[PET-OMAD-S (machine-learned potential)] Pd3B [P6322]: formation energy = -0.27 eV per atom
[r2SCAN+D3(BJ)] fluorine [Fmmm, No. 69] (remark: doubtful: two programs disagree under rVV10): computed smallest direct gap = 3.413 eV